Calculated properties

formula	symmetry	method	remark	E<sub>mix</sub> (ref. CdTe and ZnTe, both Fm-3m) [meV per atom]
ZnCdTe2	P4/mmm	PBE+D3(BJ)	doubtful: it includes the strain energy of another functional's geometry	35.05